Calculated properties

HfCl4 adsorbed on α-cristobalite SiO2(101) with 4.9 single silanols per nm², coverage 0.61 per nm², intact by HSE06-D3//r²SCAN+rVV10 (remark: the same calculation in r2SCAN+rVV10 missed its lab check) => adsorption energy, defined as E(adsorbate/surface) − E(surface) − E(free adsorbate) -1.22 eV
GaMe3 adsorbed on Si(100)-(2×1), with one Cl on each dimer atom, non-dissociative adsorption, θ = 0.85 nm⁻² by RPA@PBEsol//r²SCAN+rVV10 (remark: not checked against measurements; at best metastable, as a reacted form is lower in r2SCAN+rVV10) => adsorption energy, defined as E(adsorbate/surface) − E(surface) − E(free adsorbate) -0.28 eV
SiH(NMe2)3 adsorbed on amorphous HfO2 with 6.7 OH per nm², non-dissociative adsorption, θ = 0.84 nm⁻² by HSE06-D3//r²SCAN+rVV10 (remark: not checked against measurements; one small patch, and a learned potential made the glass) => adsorption energy, defined as E(adsorbate/surface) − E(surface) − E(free adsorbate) -1.42 eV
COS adsorbed on amorphous Al2O3 with 7.2 OH per nm², coverage 0.90 per nm², intact by RPBE-D3//r²SCAN+rVV10 (remark: not checked against measurements; one small patch, and a learned potential made the glass; the surface is metastable, as it has a lower form) => adsorption energy, defined as E(adsorbate/surface) − E(surface) − E(free adsorbate) -0.40 eV